Simulation summary

Task: estimate the HSE06 result for the O(P)-V(In) associate in zinc blende InP (charge -1, spin 1/2, about Cs symmetry, nucleus: P with 3 In at 2.55 Å, with the most spin) (remark: the isotropic part lacks core polarization).
Answer: isotropic ³¹P hyperfine coupling constant 283 MHz and b(³¹P) (A∥ = a + 2b) 238 MHz

Task: estimate the PBEsol on HSE06 geometries result for the Mg(Ga)-V(P) associate in cubic GaP (charge -1, spin 1/2, about Cs symmetry, nucleus: P with 4 Ga at 2.35 to 2.38 Å, 2.38 Å from the atom with the most spin, mean of 2 alike) (remark: the isotropic part lacks core polarization; in a test radical the isotropic part was over 25% off the all-electron value).
Answer: isotropic ³¹P hyperfine coupling constant 126 MHz and b(³¹P) (A∥ = a + 2b) 17.7 MHz

Q: What does HSE06 give for the Ca(Ga)-P(N) associate in wurtzite GaN (space group P6₃mc) (charge 0, spin 1/2, about C3v symmetry, nucleus: P with 3 Ga at 2.23 Å and 1 Ca at 2.61 Å, part of the defect and with the most spin) (remark: the isotropic part lacks core polarization)?
A: The isotropic ³¹P hyperfine coupling constant is 102 MHz and the b(³¹P) (A∥ = a + 2b) is 244 MHz.

Task: estimate the HSE06 result for the P(Si)-P(Si) associate in hafnon (HfSiO₄) (charge +1, spin 1/2, about C1 symmetry, nucleus: P with 4 O at 1.54 Å, part of the defect, 3.47 Å from the atom with the most spin) (remark: this charge is never the stable one; the isotropic part lacks core polarization).
Answer: isotropic ³¹P hyperfine coupling constant -1.18 MHz and b(³¹P) (A∥ = a + 2b) 0.73 MHz